Calculated properties

MgGe4O9 (space group C2)
functional: rigid-ion Morse (force field)
lowest ω_opt(Γ) (< 0 if imaginary): -106.5 cm⁻¹

AgNaS (space group Cmme, no. 67)
functional: PET-MAD-S 1.6+D3(BJ) (machine-learned potential)
remark: doubtful: it relaxed to a cell whose proportions differ from the given one's by over 8%
lowest ω_opt(Γ) (< 0 if imaginary): 31.58 cm⁻¹

GaPtPdTi (space group F-43m, no. 216), in the unit cell of TiPdNiGa
functional: r2SCAN
lowest ω_opt(Γ) (< 0 if imaginary): 89.68 cm⁻¹

Al2CO (space group R-3m)
functional: vdW-DF
lowest ω_opt(Γ) (< 0 if imaginary): 140.8 cm⁻¹

RhTa5 (space group P4/mmm, no. 123), biaxial ε∥ = +2%, (001) plane
functional: r2SCAN
lowest ω_opt(Γ) (< 0 if imaginary): 66.86 cm⁻¹

Ag3CrSe4 (space group P-43m, no. 215)
functional: LDA
remark: doubtful
lowest ω_opt(Γ) (< 0 if imaginary): -154.8 cm⁻¹

PbNa2GeSe4 (space group Cm, no. 8), biaxial ε∥ = +0.75%, (010) plane
functional: r2SCAN
lowest ω_opt(Γ) (< 0 if imaginary): 39.36 cm⁻¹

ordered CuIn0.5Ga0.5Te2 (space group I-4, no. 82), biaxial ε∥ = +2.25%, (110) plane
functional: PBEsol
lowest ω_opt(Γ) (< 0 if imaginary): 53.71 cm⁻¹

AgAlS2 (space group R-3m), -1.2% uniaxial strain along [1-100]
functional: r2SCAN
lowest ω_opt(Γ) (< 0 if imaginary): 67.47 cm⁻¹

δ1-molybdenum mononitride, sheared by +1.2% between the [11-20] and [0001] axes
functional: r2SCAN
lowest ω_opt(Γ) (< 0 if imaginary): 484.4 cm⁻¹

TlInCl2F4 (space group C2/m)
functional: PBEsol
lowest ω_opt(Γ) (< 0 if imaginary): 44.64 cm⁻¹

SnInAu2Sr (space group Imm2, no. 44)
functional: HSE03
lowest ω_opt(Γ) (< 0 if imaginary): 19.85 cm⁻¹

Sc3SnO (space group Pm-3m)
functional: LDA
lowest ω_opt(Γ) (< 0 if imaginary): 157.1 cm⁻¹

AuCoSe2 (space group P63/mmc)
functional: r2SCAN
lowest ω_opt(Γ) (< 0 if imaginary): 26.02 cm⁻¹

SnPb4S3Se2 (space group Imm2, no. 44)
functional: PBEsol
lowest ω_opt(Γ) (< 0 if imaginary): -82.80 cm⁻¹

rock-salt InAs (space group Fm-3m), +1% biaxial strain in the (001) plane
functional: HSE06
lowest ω_opt(Γ) (< 0 if imaginary): 94.99 cm⁻¹